Calculated properties

Formula; System; Theory; Remark; Result
Si4O5N2 film on the Si(001) substrate; "Si atom (bonded to 2 O at 1.61 to 1.62 Å, 1 N at 1.83 Å and 1 Si at 2.33 Å; 2.3 Å from the defect's centre; 0.9 Å into the amorphous Si4O5N2 from the interface) at interstitial H (charge +1; 1.7 Å into the amorphous Si4O5N2 from the interface) in a stack"; PBEsol ΔSCF on HSE06 geometries; "atoms' shifts narrowly missed their lab check; one small model of the interface; the frozen core made Si's shifts 12% too large in test molecules; includes this model's interface dipole"; "BE(Si 2p) − mean BE(Si 2p inside defect-free Si) 2.81 eV; initial-state Si 2p CLS vs. the mean line of the defect-free Si interior 1.66 eV; core-hole relaxation contribution to the Si 2p photoelectron binding-energy shift, with zero at the mean line inside the defect-free silicon 1.15 eV"
nitrided SiO2 on the polar faces of 4H-SiC; "Si atom (bonded to 2 O at 1.64 to 1.68 Å, 1 N at 1.76 Å and 1 C at 1.92 Å; 1.8 Å from the defect's centre; 2.2 Å into the amorphous SiO2 from the interface at the Si face (0001) of 4H-SiC) at an O vacancy (charge +2; 2.0 Å into the amorphous SiO2 from the interface at the Si face (0001) of 4H-SiC) in a stack"; PBEsol ΔSCF on HSE06 geometries; "atoms' shifts narrowly missed their lab check; one small model of the interface; atoms move off their sites; the frozen core made Si's shifts 12% too large in test molecules; includes this model's interface dipole"; "Si 2p XPS chemical shift from the mean binding energy in the defect-free 4H-SiC interior 1.93 eV; ΔE_init(Si 2p) relative to the mean binding energy inside defect-free 4H-SiC 1.36 eV; final-state shift ΔE_final(Si 2p) vs. the mean line inside defect-free 4H-SiC 0.57 eV"
Si3N4 with an overlayer of SiO2; "Si atom (bonded to 4 N at 1.66 to 1.76 Å; 6.0 Å into the amorphous Si3N4 from the interface) in a stack"; r2SCAN ΔSCF on HSE06 geometries; "atoms' shifts narrowly missed their lab check; one small model of the interface; the frozen core made Si's shifts 12% too large in test molecules"; Si 2p core-level shift with respect to the mean binding energy in the a-Si3N4 interior 0.01 eV
SiO2 on Si(001); "Si atom (bonded to 3 O at 1.61 to 1.62 Å and 1 Si at 2.40 Å; 0.1 Å into the Si from the interface) in a stack"; PBEsol ΔSCF on HSE06 geometries; "atoms' shifts narrowly missed their lab check; one small model of the interface; the frozen core made Si's shifts 12% too large in test molecules"; "silicon 2p binding energy minus its average over the interior of the Si layer 2.08 eV; initial-state (IS) term of the Si 2p core-level shift (CLS) with the mean line inside the Si taken as zero 0.91 eV; core-hole screening contribution to the Si 2p shift with respect to the average line inside the elemental silicon 1.17 eV"